Calculated properties

BaAlSiH (P3m1) by DFT (PBE) → volume 21.1 Å³/atom
Ga3AlN4 (P-43m), uniaxial [111] strain of -1% by DFT (PBE) → volume 11.4 Å³/atom
InAl2N3 (Cmc21) by DFT (PBE) → volume 12.2 Å³/atom
MgSr2TeO6 (P4/mmm), P = 2 GPa by r2SCAN+D4 → volume 12.6 Å³/atom